First-principles data

lanthanum oxychloride (001) [P4/nmm] on a Mg3NF3(100) [Pm-3m] substrate by r²SCAN+rVV10 with HSE06 band edges -> valence band offset of the film with respect to the substrate -3.06 eV, conduction band offset of the film with respect to the substrate -2.94 eV
rubidium chloride (100) [Fm-3m] on a barium titanate (100) [Amm2] substrate by r²SCAN+rVV10 with HSE06 band edges -> valence band offset of the film with respect to the substrate -0.220 eV, conduction band offset of the film with respect to the substrate 2.56 eV